Calculated properties

We ran LDA on the tetragonal Ru4WV5(110) surface (#123) (8.5 Å film) (remark: doubtful: it includes the strain energy of another functional's geometry) and found that its surface energy is 3.12 J/m2.
We ran HSEsol on the tetragonal Hf5Te4(101) surface (#87) (7.0 Å film) (remark: doubtful: it includes the strain energy of another functional's geometry) and found that its surface energy is 1.22 J/m2.
We ran PBEsol on the hexagonal NiTiSi(10-10) surface (#189) (20.9 Å film) and found that its surface energy is 2.88 J/m2.
We ran MACE-MPA-0 (machine-learned potential) on the (010) surface of Y5HfP6 (C2/m) (5.9 Å film) and found that its surface energy is 1.45 J/m2.
We ran HSE06 on the hexagonal Ni3V(10-10) surface (#194) (8.5 Å film) (remark: doubtful: it includes the strain energy of another functional's geometry) and found that its surface energy is 2.47 J/m2.
When the rhombohedral NiV2TiSi2(11-20) surface (#166) (3.7 Å film) is calculated with r2SCAN+rVV10 (remark: doubtful: it includes the strain energy of another functional's geometry), the surface energy is 1.78 J/m2.
When the cubic Al12Si(001) surface (#204) (11.4 Å film) is calculated with PBEsol, the surface energy is 1.01 J/m2.
When the tetragonal ordered LiBr0.5I0.5(110) surface (#122) (8.6 Å film) is calculated with r2SCAN, the surface energy is 0.18 J/m2.
When the (0001) surface of Ir2In3 (P-3m1) (16.5 Å film) is calculated with HSE06 (remark: doubtful: it includes the strain energy of another functional's geometry), the surface energy is 1.10 J/m2.
We ran MACE-MPA-0 (machine-learned potential) on the (11-20) surface of Cr4ZnC2P (P-6m2) (4.3 Å film) and found that its surface energy is 2.12 J/m2.
When the orthorhombic BiRhCa(010) surface (#62) (9.3 Å film) is calculated with PBEsol, the surface energy is 0.85 J/m2.
We ran PET-OMat-S (machine-learned potential) on the monoclinic InPdBa(010) surface (#12) (9.5 Å film) and found that its surface energy is 0.63 J/m2.